* monoclinic hafnium oxide, (H_i–Va_O) defect complex, charge -2, spin 1/2, on the O site with 4 Hf at a mean 2.20 Å, about C1 symmetry, nucleus: Hf with 1 H at 1.96 Å and 6 O at 2.10 to 2.31 Å, 3.22 Å from the atom with the most spin: DFT-HSE06 (remark: hardly checked against measurements for such a metal; the orbital term is left out, and may be large; the isotropic part lacks core polarization) smallest-magnitude principal value of the ¹⁷⁷Hf hyperfine tensor 1.51 MHz, ¹⁷⁷Hf HFC principal value A_ii (second largest in magnitude) 9.28 MHz, hafnium-177 hyperfine interaction tensor eigenvalue farthest from zero 22.0 MHz